## AgAl7Ca2 (P4mm), neutral Ca-on-Al antisite (site 1 of 5), simulation box of 40 atoms
GGA-PBEsol results
density of states within about 0.4 eV of the Fermi level: 0.317 states/eV per atom

## Mg2YAu2 (I4/mmm), Cu substituting for Au, 1 in 10
r²SCAN results
density of states within about 0.4 eV of the Fermi level: 0.508 states/eV per atom

## Au3InGaSn (P21/m), neutral Au vacancy (next to 3 Au, 3 Ga, 3 In and 1 Sn), 24-atom cell
OFR2 results
density of states within about 0.4 eV of the Fermi level: 0.357 states/eV per atom

## HfPt9Sn2 (P4/mmm), substitutional Cu on the Pt site (site 3 of 4), 1/36 substitution
r²SCAN results
density of states within about 0.4 eV of the Fermi level: 0.258 states/eV per atom

## Pd5Sn (C2/m), In substituting for Pd (site 3 of 3), 1 in 30
r²SCAN results
density of states within about 0.4 eV of the Fermi level: 0.582 states/eV per atom

## Ag2Al5Ni (R3m)
WC results
density of states within about 0.4 eV of the Fermi level: 0.427 states/eV per atom

## Ag6AlCu5 (Amm2)
HISS results
density of states within about 0.4 eV of the Fermi level: 0.243 states/eV per atom

## ordered Ta0.5Nb0.5Ru2Co (P4/mmm), neutral Ru vacancy, simulation box of 32 atoms
r²SCAN+SOC results
density of states within about 0.4 eV of the Fermi level: 1.073 states/eV per atom

## CrPt12Sn3 (P4/mmm)
GGA-PBEsol results
density of states within about 0.4 eV of the Fermi level: 0.658 states/eV per atom
spin polarisation near the Fermi level: 40.87 %
largest spin moment on one atom: 2.802 μB

## Pt2S3 (R-3m)
r²SCAN+D3(BJ)+SOC results
density of states within about 0.4 eV of the Fermi level: 0.222 states/eV per atom

## V4W3Mn (P4/mmm), neutral V-on-Mn antisite, 32-atom cell
GGA-PBEsol results
density of states within about 0.4 eV of the Fermi level: 0.777 states/eV per atom

## NbW3S3Se5 (Pm), neutral Nb interstitial, 24-atom cell
optB88-vdW results
remark: doubtful: the cells may differ in a second way, such as a distortion that only some of them made, so their differences needn't come from the stated change
density of states within about 0.4 eV of the Fermi level: 0.307 states/eV per atom

## Al10MoNi (R-3), substitutional Fe on the Ni site, 1/4 substitution
SOGGA results
density of states within about 0.4 eV of the Fermi level: 0.492 states/eV per atom

## Ta3Ti2C5 (R-3m)
r²SCAN results
density of states within about 0.4 eV of the Fermi level: 0.279 states/eV per atom

## La2BiO2 (I4/mmm)
BLYP results
density of states within about 0.4 eV of the Fermi level: 0.183 states/eV per atom

## PtRh2Ru (I-4m2), neutral Rh-on-Ru antisite, simulation box of 32 atoms
HSE results
density of states within about 0.4 eV of the Fermi level: 0.910 states/eV per atom

## La2NTe (Cccm), substitutional Br on the Te site, 1/8 substitution
DFT-LDA results
density of states within about 0.4 eV of the Fermi level: 0.533 states/eV per atom

## Sc3Ru2Pt (P-3m1), Al substituting for Pt, 1 in 6
HISS results
density of states within about 0.4 eV of the Fermi level: 0.319 states/eV per atom

## Au3PdZr2 (P4mm), substitutional Cd on the Pd site, 1/4 substitution
HSE results
density of states within about 0.4 eV of the Fermi level: 0.335 states/eV per atom

## CSb2Sc4 (I4/mmm), substitutional Sn on the Sb site, 1/10 substitution
r²SCAN+SOC results
density of states within about 0.4 eV of the Fermi level: 0.710 states/eV per atom

## CrMnSe4, neutral Mn-on-Cr antisite in a sheet, simulation box of 36 atoms
r²SCAN results
density of states within about 0.4 eV of the Fermi level: 0.298 states/eV per atom
spin polarisation near the Fermi level: 56.67 %
net spin moment of the cell: 32.72 μB
largest spin moment on one atom: 3.316 μB

## ε-FeSi-type NiSi, substitutional Cd on the Ni site, 1/16 substitution
r²SCAN results
remark: doubtful: the average over energy may be far from the value at the Fermi level itself, and can even change the other way
density of states within about 0.4 eV of the Fermi level: 0.396 states/eV per atom

## ordered Ba0.5Ca0.5ZnGa (P-3m1)
DFT-LDA results
density of states within about 0.4 eV of the Fermi level: 0.518 states/eV per atom

## LaN3TaZr (P21/m), neutral La-on-Zr antisite, simulation box of 24 atoms
GGA-PBEsol results
density of states within about 0.4 eV of the Fermi level: 0.327 states/eV per atom

## CoRuY2 (P4/mmm), substitutional Ni on the Co site, 1/8 substitution
GGA-PBEsol results
density of states within about 0.4 eV of the Fermi level: 0.760 states/eV per atom
net spin moment of the cell: 0.014 μB

## Ni3Pt2Si2 (C2/m)
HSE results
density of states within about 0.4 eV of the Fermi level: 0.311 states/eV per atom

## Cu2Si (P-62m), neutral Si vacancy (site 2 of 2), simulation box of 27 atoms
DFT-LDA results
density of states within about 0.4 eV of the Fermi level: 0.275 states/eV per atom

## NbW3 (P42/mmc), neutral W-on-Nb antisite, simulation box of 32 atoms
r²SCAN results
density of states within about 0.4 eV of the Fermi level: 0.593 states/eV per atom

## Cu3AlS4 (I-42m), neutral Cu vacancy (site 2 of 2), 40-atom cell
HISS results
density of states within about 0.4 eV of the Fermi level: 0.528 states/eV per atom

## Al2Ir3Mn (P-3m1), substitutional Hg on the Al site, 1/12 substitution
r²SCAN+rVV10 results
density of states within about 0.4 eV of the Fermi level: 0.340 states/eV per atom
spin polarisation near the Fermi level: 54.50 %
largest spin moment on one atom: 3.793 μB

## AgPdPt2Sc4 (R-3m), neutral Pt-on-Pd antisite, simulation box of 32 atoms
HSE results
density of states within about 0.4 eV of the Fermi level: 0.492 states/eV per atom

## CaAu2Ge2 (I4/mmm)
r²SCAN results
density of states within about 0.4 eV of the Fermi level: 0.298 states/eV per atom